| Compound | Space group | Functional | Lowest ω$_{opt}$(Γ) (< 0 if imaginary) [cm⁻¹] |
|---|---|---|---|
| Hf3Nb3Ru4Ir2 | P4/mmm | SevenNet-l3i5 (machine-learned potential) | -66.84 |